First-principles data

| Compound | Symmetry | Case | Theory | Result |
|---|---|---|---|---|
| sodium yttrium chloride | R3̄, #148 | - | r2SCAN+rVV10 | E_f -2.4 eV per atom |
| Cu overlayer on Ni(111) at a temperature of 250 °C and a pressure of 200 Pa | - | - | VASP (RPBE) | minimum exchange energy with the second layer 0.26 eV; activation barrier for the O + H reaction 1.07 eV; log10 of the cleaning time in s 0.24 |
| NiCuAl₂ | Fm3̄m, #225 | interstitial hydrogen atom | PBE | H–host binding energy for a single guest atom -1.03 eV; partial atomic volume of a single added H atom 3.5 Å³; net cell magnetic moment change ΔM for one added H atom 0.00 μ_B |
| BPSe2S2 | P-4 | - | G0W0 from r2SCAN | smallest direct energy gap from single-shot GW with r²SCAN orbitals and eigenvalues 2.96 eV |